Calculated properties

Compound; System; Method; Remark; Result
5-layer stack of WSe2 in AbA CaC AbA CaC AcA stacking; sites lettered from the bottom, anions in capitals; optB86b-vdW; not checked against measurements; "mean on-site electrostatic potential of layer 2 with respect to that of layer 1 (layers labeled from the bottom) 57.2 mV; mean on-site electrostatic potential of layer 3 with respect to that of layer 2 (layers labeled from the bottom) -47.6 mV; mean on-site electrostatic potential of layer 4 with respect to that of layer 3 (layers labeled from the bottom) 48.1 mV; mean on-site electrostatic potential of layer 5 with respect to that of layer 4 (layers labeled from the bottom) -8.2 mV"
5-layer stack of WS2 in AbA BcB CbC BaB AbA stacking; sites lettered from the bottom, anions in capitals; r2SCAN+rVV10; not checked against measurements; "mean on-site electrostatic potential of layer 2 with respect to that of layer 1 (layers labeled from the bottom) -47.0 mV; electron transfer into layer 2 from the underlying layer 1 1.65 ×10¹² cm⁻²; mean on-site electrostatic potential of layer 3 with respect to that of layer 2 (layers labeled from the bottom) 0.0 mV; electron transfer into layer 3 from the underlying layer 2 -0.06 ×10¹² cm⁻²; mean on-site electrostatic potential of layer 4 with respect to that of layer 3 (layers labeled from the bottom) -55.3 mV; electron transfer into layer 4 from the underlying layer 3 1.69 ×10¹² cm⁻²"